Calculated properties

PtV₂Te₆ in C2/m, 2D form, 1-layer | r²SCAN+D3(BJ) | net spin moment 0.3 Bohr magnetons per atom
FePt₄Ni₃ (100) surface in I4/mmm, 7.6 Å slab | PBEsol | net spin moment 0.8 Bohr magnetons per atom
NdY3S6 in P21/m, (100) surface, 10.3 Å film | MS0 | net spin moment 0.3 Bohr magnetons per atom
Ni₂Cu (101) surface in I4₁/amd, 10.3 Å slab | r²SCAN+rVV10 | net spin moment 0.4 Bohr magnetons per atom
BaMnCoP₂ (100) surface in I4̄m2, 3.8 Å slab | HSE06 | net spin moment 1.2 Bohr magnetons per atom
Eu in P63/mmc, (10-11) surface, 11.6 Å film | PBEsol | net spin moment 7.5 Bohr magnetons per atom
LaMn₆Sn₄Ge₂ (101̄1) surface in P6/mmm, 12.2 Å slab | LDA | net spin moment 1.1 Bohr magnetons per atom
AgSnZnMnSe₄ in C2 | PBEsol | net spin moment 0.5 Bohr magnetons per atom